1. hexagonal Nb2BP (No. 194): r2SCAN resistivity at 300 K 22.9 μΩ cm
2. monoclinic Zn3CdMgSSe4 (No. 8): PBEsol volume 23.5 Å³ per atom
3. triclinic gold(III) bromide (No. 2), at 4.5 GPa: r2SCAN+D3(BJ)-ATM calculated smallest direct gap 0.831 eV
4. orthorhombic Zn3Pd3Mg5Lu (No. 44): PBEsol density 6.637 g/cm³, mean distance to the nearest neighbour 2.753 Å, lattice constant a 4.595 Å, lattice constant b 13.70 Å, lattice constant c 6.452 Å, mean distance from the Lu site to its 8 nearest neighbours 2.859 Å
5. orthorhombic NbTi3 (No. 63): WC density of states within about 0.2 eV of the Fermi level 1.293 states/eV per atom
6. cubic InIrZrMg (No. 216), -1.5% uniaxial strain along [110]: WC calculated smallest direct gap 1.232 eV
7. tetragonal Al3Rh2Ir (No. 123): PET-OMAD-S (machine-learned potential) (remark: without LO-TO splitting) top optical phonon 391 cm⁻¹
8. tetragonal SnZn2GeN4 (No. 82): PBEsol hole mass (harmonic mean over directions) 0.251 m_e, shear modulus (Hill average) 79.32 GPa, Young's modulus (Hill average) 204.8 GPa, elastic constant C11 220.7 GPa, elastic constant C12 129.7 GPa